We ran r²SCAN with HSE06 band edges on the $\mathrm{V_{Se}}$ defect in Be1 Se2 Zn1 (No. 122) (remark: further charges may be stable) and found that its spectral width of the emission at room temperature (e⁻ capture, initial q = +2) is 0.49 eV.
When the $\mathrm{Zn_{Cu}}$–$\mathrm{H_{i}}$ center in Cu2 O1 (No. 224) is calculated with r2SCAN, the (+/2+) charge transition level above the VBM is -0.52 eV, the (0/+) charge transition level above the VBM is 0.02 eV and the (-/0) charge transition level above the VBM is 1.05 eV.
When Ru diffusing interstitially in S1 Zn1 (No. 216) (zinc-blende, q = 0, unpaired electrons: 2) is calculated with r2SCAN, the three-dimensional migration energy is 0.65 eV.
When the $\mathrm{Te_{Mo}}$ defect in Mo1 Te2 (No. 187) (Wyckoff position 2h (1/3, 2/3, 0.32), at the chemical potential limit that most favours the defect) is calculated with r²SCAN+rVV10 with HSE06 band edges, the formation energy with the Fermi level at midgap is 3.11 eV.
When the (110) stannite-type Cu$_2$FeSnSe$_4$ surface (terminated by FeSnSe$_2$ over Se, from the bulk band edges) is calculated with r2SCAN, the ionization potential is 5.40 eV.
We ran r2SCAN on YTa2N4 (Cmcm) and found that its Fermi-level DOS including spin-orbit effects is 0.16 per eV per atom and its cohesion energy calculated with SO coupling is 7.03 eV atom⁻¹.
When the $\mathrm{C_{O}}$ defect in Nb2 O15 P4 (No. 4) (position 2a, x/a = 0.48, y/b = 0.77, z/c = 0.72) is calculated with DD-RSH-CAM, the (+/2+) charge transition level above the VBM is 3.81 eV, the (+/2+) charge transition level below the CBM is 4.09 eV, the (0/+) charge transition level above the VBM is 5.21 eV and the (0/+) charge transition level below the CBM is 2.69 eV.
We ran r2SCAN on a chemically disordered alloy of Ge$_{0.929}$Hf$_{0.071}$O$_2$ (No. 136) and found that its average first-neighbour Ge–O interatomic distance is 1.89 angstrom and its average first-neighbour Hf–O interatomic distance is 2.04 angstrom.